First-principles data

* reaction Mo((CH3)3CN)2(N(CH3)2)2* + H* → Mo((CH3)3CN)2(N(CH3)2)* + HN(CH3)2* on Mo(321): RPBE//rev-vdW-DF2 (remark: only an estimate, as no saddle converged) ΔE‡ from the separately adsorbed reactants 2.23 eV
* CH3C(C)CHC(CH)CH3* + O* → CH3C(CH)CHC(C)CH2* + OH* on Ru(10-15): RPBE//rev-vdW-DF2 ΔE‡ from the separately adsorbed reactants 1.29 eV
* reaction Rh(Cp)* + O* → Rh(cyclo[CCHCHCHCH])* + OH* on Rh(211): RPBE//rev-vdW-DF2 ΔE‡ from the separately adsorbed reactants 1.27 eV
* reaction Ir(acac)3* + O* → Ir(acac)2* + CH3C(O)2CHC(CH3)O* on Ir(111), acac: acetylacetonate: rev-vdW-DF2 (remark: this method missed its lab check; the path may rise further; the barrier may be far too high, as the path may not begin at the reactant's lowest pose; only an estimate, as no saddle converged) ΔE‡ from the separately adsorbed reactants 1.91 eV